Ga5InP3As3 [Pmm2, #25]
functional: r²SCAN
lattice constant a: 3.982 Å
lattice constant b: 11.95 Å
lattice constant c: 5.638 Å

Nb2Mo3 intermetallic [P4/mmm, #123], neutral H at an interstitial site, supercell size: 40 atoms
functional: r²SCAN
largest shift of a host atom: 0.072 Å

ZrAgAl [P-62m], (10-10) surface, 5.9 Å film
functional: r²SCAN+SOC
work function: 3.76 eV

TiTaW2 [F-43m]
functional: AM05
density of states within about 0.2 eV of the Fermi level: 1.119 states/eV per atom
mean Fermi velocity: 5.248 10⁵ m/s